First-principles data

- Si(100)-(2×1), with one Br on each dimer atom, etch step (*Si)2(*SiBr)SiBr + H(g) → Si-H-Si, with the radical bridging the two atoms whose bond has parted (H• breaking the Si-Si back bond), 1.18 nm² cell: r2SCAN+rVV10 length of the newly formed Si-H bond in the product 1.58 Å
- (100)-(2×1) Si0.5Ge0.5 with one H on each dimer atom, etch step (*Si)SiF3 + HF(g) → *SiH + SiF4(g) (HF breaking the last Si-Si back bond; once the site has reacted with 2 HF), initial bonded neighbors of one Si at the site: F 1.58 Å, F 1.59 Å, F 1.59 Å, Si 2.33 Å, 1.22 nm² slab cell: r2SCAN+rVV10 (remark: one random arrangement of the alloy) length of the newly formed Si-H bond in the product 1.49 Å